DFT results

HSE06-D3//r²SCAN+rVV10 run on Ta(NMe2)5 adsorbed on amorphous HfO2 with 6.7 OH per nm², coverage 0.84 per nm², intact (remark: not checked against measurements; one small patch, and a learned potential made the glass; a bond of the surface opens) finished: adsorption energy (negative if bound) = -1.76 eV